First-principles data

r²SCAN gives a (11-20) slab of trigonal C1 Cr1 Mo1 [P3m1, no. 156] (film 5.9 angstroms in thickness) (remark: doubtful) a calculated band gap of 0.00 eV.
PBEsol gives a (11-20) slab of rhombohedral B2 Ga3 N1 P4 [R3m, no. 160] (film 3.4 angstroms in thickness) a surface energy of 0.62 J/m².